silver selenite [P21/c], (0 1 1) surface by r2SCAN => surface energy 0.24 J/m²
LaBiRuO5 [Imm2] by r²SCAN+rVV10 => energy of formation -2.03 eV per atom
lithium fluoride [P63/mmc] by derived from diffusion Monte Carlo on cohesion (with LDA's fixed nodes) and from the RPA on formation and cohesion (on r²SCAN's orbitals) => shortfall of the RPA's cohesive energy 0.24 eV per atom
Ti3N [P6322], (10-11) surface by r2SCAN => surface energy 2.56 J/m²